Simulation summary

Formula  Space group  System  Functional  Remark  Result
a-SiO₂ surface at a coverage of 4.1 F nm⁻²  -  etch step (*O)SiF3 + ClF3(g) → *OClF2 + SiF4(g) (ClF3 breaking the last Si-O back bond; once the site has reacted with 1 HF), at the Si that starts bonded to F at 1.56, F at 1.57, F at 1.57 and O at 1.61 Å, whose 1.61 Å bond breaks, 1.45 nm² cell  HSE06-D3(BJ)//r²SCAN+rVV10  not checked against measurements; one patch of a glass that a learned potential made; one site of one small amorphous model; the surface is metastable, as it has a lower form  E_ads = E(surface + reactant) − E(surface) − E(reactant) -0.16 eV; E(separated products) − E(separated reactants) at the best site found -0.55 eV
the reaction Si2H6* → SiH3SiH2* + H* on Si-terminated ZrSi2(021) (axes c < a < b)  -  -  RPBE//rev-vdW-DF2  -  transition-state level on the energy profile, with the gas-phase reactant as zero 0.47 eV
bare (101̄0)-oriented AlN substrate  -  etch step *AlCl + HCl(g) → *AlCl-Cl + H (on 1 N) (HCl splitting its H-Cl bond; once the site has reacted with 1 HCl), 0.93 nm² cell  rev-vdW-DF2//r²SCAN+rVV10  not checked against measurements; other bonds change too; the product isn't quite the equation's  ΔE (separated reactants → product) -2.77 eV
electron-impact fragmentation of GeFI₂ gas into the cation GeFI⁺ and the atomic anion I⁻  -  -  CCSD(T)//ωB97X-D3(BJ)  not checked against measurements  thermodynamic energy threshold E_thr at 0 K 7.21 eV
near-interface indium vacancy in a-Al₂O₃/a-In₃GaZn₂O₈  -  2.3 Å into the amorphous In3GaZn2O8 from interface 1  TASK  one site in one model; a metastable level in HSE06; the glass itself may hold the carrier; includes a wider rearrangement of the stack; the same calculation in HSE06 missed its lab check  (-1/-2) charge transition level above the VBM of amorphous In₃GaZn₂O₈ 0.92 eV; (-2/-3) charge transition level above the VBM of amorphous In₃GaZn₂O₈ 0.82 eV
amorphous InGaZnO4 of low density (5.53 g/cm³)  -  Zn atom (bonded to 5 O; 3.80 Å from the defect) at an O vacancy (charge 0; the missing O was bonded to 2 In, 1 Ga and 1 Zn; nearest metals Zn at 1.5 Å, Ga at 1.6 Å, In at 2.3 Å, In at 2.6 Å and Zn at 3.8 Å)  r²SCAN  not checked against measurements; a learned potential made the glass; with the core hole its sign may differ  Zn 1s binding energy shift without final-state effects, relative to the Zn average in the defect-free film -0.57 eV; initial-state Zn 1s core-level binding energy shift relative to the same atom in the defect-free structure -0.03 eV
the reaction cyclo[CH(SiI3)CHCHCHCH]* → (Cp)* + SiI3* on Sc/Si-terminated ScSi(010) (axes c < a < b)  -  -  harmonic transition-state theory on rev-vdW-DF2  this method missed its lab check on barriers; the program warned about an electronic state; it probably has a faster way to split; only an estimate, as no saddle converged; a reactant or product has no intact minimum  log₁₀(k_−1/s⁻¹), reverse step, per site with θ = 1 for each reacting adsorbate, T = 300 °C -17.9
gaseous tetrakis(ethylmethylamido)tin (Sn(NEtMe)4)  -  N atom (bonded to 2 C and Sn; one of 4 alike), isolated molecule  r²SCAN+rVV10  -  N-C bond distance 1.45 Å; N-Sn bond distance 2.04 Å
amorphous oxide with a metal composition of In:Ga:Zn = 10:1:1  -  O atom (bonded to 4 In; 3.53 Å from the defect) at interstitial H (charge +1; as a hydroxyl; nearest metals In at 2.7 Å, In at 2.7 Å, In at 2.8 Å, In at 2.8 Å and In at 2.9 Å)  r²SCAN  such values missed their lab check; a learned potential made the glass  ¹⁷O quadrupolar coupling constant C_Q 2.05 MHz; asymmetry ηQ of the quadrupole coupling tensor 0.60
Ga₂O₃ with an amorphous structure  -  O atom (bonded to 3 Ga; 2.60 Å from the defect) at an O vacancy holding two H (charge 0; as two H on metals; the missing O was bonded to 3 Ga; nearest metals Ga at 1.8 Å, Ga at 1.8 Å, Ga at 2.5 Å, Ga at 3.1 Å and Ga at 3.5 Å)  HSE06 on r²SCAN geometries  such values missed their lab check; a learned potential made the glass  ¹⁷O quadrupolar coupling constant C_Q 6.60 MHz
gas-phase dissociative electron attachment e⁻ + SiCpCl3 → SiCl3 + Cp⁻  -  -  PBE0-D3(BJ)//ωB97X-D3(BJ)  not checked against measurements  thermodynamic energy threshold E_thr at 0 K 1.33 eV
charge-compensated Ga-doped tetragonal Hf₀.₅Zr₀.₅O₂ (P42/nmc) with Ga on 6.25% of cation sites and vacancies on 1.56% of O sites  -  clamped to the polar phase's (111) plane at -1% biaxial strain, in its own lowest orientation, one quasi-random Hf15Zr15Ga2O63 cell  LDA  the same calculation in r2SCAN+rVV10 missed its lab check; the tetragonal cell is distorted, and is tetragonal only on average  energy above the polar Pca2_1 film -5.8 meV per formula unit
Cl atom loss from gaseous InCl(AsH₃) to form In(AsH₃)  -  -  CCSD(T)//ωB97X-D3(BJ)  not checked against measurements  bond dissociation energy at 0 K 4.50 eV
wurtzite InN  P63mc  Si on N's site  HSE06  this charge state isn't settled  minimum Si–N interatomic distance in charge state +4 1.75 Å; Si displacement from the ideal lattice site, charge state +4 3.08 Å
porous organosilicate glass (SiCOH) with two methyl groups to three Si (modelled as Si27C18O45H54)  -  reaction Si-O + HF → Si-F + H-O of one molecule with one Si-O bond, at one 1.62 Å bond picked as typical, with the attacked Si bonded to 3 O and 1 C, and the leaving O to 2 Si at an angle of 139° to the bond  rev-vdW-DF2 on r²SCAN+rVV10 geometries  the same calculation in r2SCAN+rVV10 missed its lab check on reaction energies; the glass is a bond-switching model  reaction energy ΔE referenced to the isolated molecule and the bare glass, negative if favorable -0.25 eV
In₂O₃ with an amorphous structure  -  In atom (neighbours O at 2.09, 2.12, 2.20 and 2.20 Å; H at 1.73 Å; nearest metal In at 3.07 Å; 1.73 Å from the defect) at interstitial H (charge -1; as H on metal; nearest metals In at 1.7 Å, In at 2.0 Å, In at 3.0 Å, In at 3.1 Å and In at 3.1 Å)  HSE06 ΔSCF on r²SCAN geometries  not checked against measurements; a learned potential made the glass; usually not the lowest form at this charge; includes a lasting rearrangement of the glass; without the cell's charged background, about 0.2 eV higher per unit of positive charge  In 3d core-level binding energy shift relative to the In average in the defect-free film 0.22 eV
Al-site vacancy at the Al/Hf-terminated surface of the CrB-type HfAl(111) slab  -  ideal cut, lowest-energy termination  RPBE  the same calculation in r2SCAN missed its lab check on pure metals' adatoms; the path runs obliquely to this direction  hopping barrier along [101̄] 1.61 eV; sum of formation and migration energies for diffusion along [101̄], stoichiometric composition at 300 °C 2.46 eV; migration energy Em for motion across [101̄] 1.61 eV; activation energy for diffusion perpendicular to [101̄] (formation + migration), stoichiometric crystal at 300 °C 2.46 eV
wet-etch step in which H₂SO₄ in water breaks the Ga-As bond of the GaAs cluster model Ga(OH)₂(H₂O)-AsH₂  -  3 further explicit waters, etchant at 1 mol/L, its parts already together, a path on which the metal first binds the new group  ωB97M-V/SMD//B3LYP-D4  this method missed its lab check; the metal has fewer neighbors than in many solids, so may react far more easily than its film; the metal may hold too few waters; ωB97M-V's barriers on metals are below measured ones  gas-phase electronic contribution to ΔG‡ at 25 °C 119.5 kJ/mol; ΔΔG‡_solv (continuum model, 25 °C) -38.6 kJ/mol; ZPE correction to the activation free energy at 25 °C -14.0 kJ/mol; thermal enthalpy component of the free energy barrier at 25 °C -2.5 kJ/mol; entropic barrier −TΔS‡ at 25 °C 6.8 kJ/mol
Pt_2/ML-WSe₂ (ML = monolayer)  -  lowest heaped or upright form  r²SCAN+rVV10  -  minimum Pt–Pt distance within the cluster 2.35 Å; minimum distance to surface Se atoms 2.47 Å; total Bader charge of the cluster -0.24 e; ms of the cluster (Hirshfeld, net) 1.7 Bohr magnetons; cluster/support interaction energy with the isolated cluster kept at its adsorbed geometry (positive for attraction) 1.96 eV
cleavage of the Si–N bond of the silicon nitride cluster model Si(NHSiH₃)(NH₂)₂-NH₂ by HF in aqueous solution  -  3 further explicit waters, etchant at 1 mol/L, associative path  B3LYP-D4/C-PCM  this method missed its lab check; ωB97M-V's Si-N barriers are far below those from measured etch rates  Gibbs free energy rise ΔG (25 °C, between the two barrier-defining points of ωB97M-V) 12.1 kJ/mol
wurtzite AlN with Gd on 16.7% of the cation sites  -  (0001) film at +2% biaxial strain, one quasi-random Al40Gd8N48 cell, uniform polarization reversal through the layered hexagonal structure  HSE06 on r²SCAN+rVV10 geometries  not checked against measurements  polarization reversal barrier 308.8 meV per formula unit
protolytic elimination of HCl from SiH₂Cl₂ + CH₃OH to form SiH₂ClOCH₃ in the gas phase  -  -  r²SCAN-D4//ωB97X-D3(BJ)  the same calculation in ωB97M-V missed its lab check on activation energies; part of the path wasn't followed, so the barrier may be higher  activation enthalpy ΔH‡ at 298 K for the singlet pathway from isolated reactants 27.6 kJ/mol
monoclinic hafnium dioxide  -  Ta atom occupying a Hf lattice site complexed with a C atom occupying an O lattice site, charge +2, at a 3-fold site of O, C1 symmetry, local vibrational mode: the only one, mainly a stretch of O-C  r²SCAN  its lab check passed, but had no case like this  harmonic vibrational wavenumber 917 1/cm; harmonic wavenumber ν̃ with the defect's carbon-12 atom replaced by carbon-13 893 1/cm; harmonic LVM frequency with one ¹⁶O located 1.45 Å from the defect C replaced by ¹⁸O 905 1/cm
Sn substituting for one Ti atom at a depth of 1.0 Å in Si-terminated C54 TiSi₂(111)  -  axes a < b < c, Sn relaxes off the site  r²SCAN+rVV10 on rescaled rev-vdW-DF2 geometries  the same calculation in rev-vdW-DF2 missed its lab check on pure metals; the clean surface is partly reconstructed  energy to substitute tin for titanium, with solid α-tin and solid titanium as reservoirs 2.19 eV; energy change on moving the impurity to this site from an equivalent site 4.7 Å below the surface -2.73 eV
silicon dangling bond back-bonded to one silicon and two germanium atoms near the interface of HfO₂/SiO₂ on Si₀.₇₅Ge₀.₂₅(001) biaxially strained to match silicon  -  0.6 Å into the Si0.75Ge0.25 from interface 4, the lower (001) face of Si0.75Ge0.25 against SiO2, total charge 0, reaction: Si-H + H′2 → Si-H′ + HH′  HSE06  one path at one site in one model; more than one step, with one saddle converged; this method missed its lab check  forward activation energy 2.83 eV; ETS − EFS 2.83 eV
Ti(CH₃)Cl₃* + AlH₂* -> Ti(CH₃)Cl₂* + AlH₂Cl* on γ-TiAl(110) with Al termination  -  -  harmonic transition-state theory on r²SCAN+rVV10//rev-vdW-DF2  the same calculation in rev-vdW-DF2 missed its lab check on barriers; a bond is so stretched that an adsorbate may be little more than its pieces; the energy of spin polarization is rev-vdW-DF2's; the slab's lower magnetic state isn't used  log₁₀(k_−1/s⁻¹), reverse step, per site with θ = 1 for each reacting adsorbate, T = 300 °C 9.2
ordered Hf₀.₅Zr₀.₅O₂  No. 7  Ga atom occupying a Hf lattice site, net spin 0 μB at charge -1 and 1 μB at charge -2  HISS  one charge is never the lowest (negative U); such values missed their lab check  optical ionization energy (vertical) for electron detrapping from charge -2 1.90 eV
ZnEt2 adsorbed on bare α-MoO3(010)  -  coverage 0.77 per nm², intact  r²SCAN+rVV10  the program warned about an electronic state; the gap nearly closes, so it's sensitive to the cell and method; at best metastable, as a reacted form is lower in r2SCAN+rVV10  shortest Zn_ads–O_surf bond distance 2.07 Å; largest change in Zn-C bond length on adsorption 0.111 Å; maximum change in C–C bond length upon adsorption -0.036 Å
amorphous SiOCN with 11% H (modelled as Si40O40N18C10H14)  -  one H2 molecule, at one cell's bottleneck, in a ring of 7 Si, 2 N and 5 O atoms, centred 1.76 Å from the nearest atom of the undisturbed glass, closest contact H to O 2.10 Å  r²SCAN on r²SCAN+rVV10 geometries  not checked against measurements; the glass is a bond-switching model  Ea for permeation (highest transition state on the easiest route through the glass vs. the free gas) 1.05 eV; activation energy for diffusion, from the most stable site to the top of the easiest path through the glass 1.10 eV
reaction of adsorbed Al(N(CH₃)₂)3 with adsorbed RhF₆ to give adsorbed Al(N(CH₃)₂)3F and RhF₅ on the Al/Rh-terminated (110) surface of RhAl  -  -  optB88-vdW//rev-vdW-DF2  this method puts whole depositions too far uphill  reaction energy with each species adsorbed separately -3.81 eV
C-type scandium(III) oxide  -  H in an interstitial position complexed with a Sc vacancy, in its lowest form at each charge  DD-r²SCAN  the pair may not be bound; its two charges lie on unlike sites or axes; not checked against measurements  trap level Et − Ev (-2/-4) 5.77 eV; pressure coefficient of ε(-2/-4) − EV 34 meV/GPa; linear pressure coefficient of E_CBM − ε(-2/-4) -26 meV/GPa
polar orthorhombic (Pca21) HfO2 with Sr on 3.12% of the cation sites and compensating vacancies on 1.56% of the O sites  -  (111) film at -1% biaxial strain, one quasi-random Hf31SrO63 cell  r²SCAN+rVV10  not checked against measurements  direction-averaged clamped-strain static permittivity 20.5; static relative permittivity εr along the film normal at constant strain 21.5; average ion-clamped dielectric constant ε∞ 4.69; static dielectric constant along the long a axis at fixed strain 18.4; b-axis static k value at fixed strain 21.4; κ along the polar axis c (static, fixed strain) 21.5